Simulation summary

P GB diffusion in fcc Ir (along the Σ7 (321)[-111] symmetric tilt GB) by RPBE (remark: the same calculation in r2SCAN missed its lab check) -> solute segregation energy from the preferred site in bulk iridium (negative for binding) -1.82 eV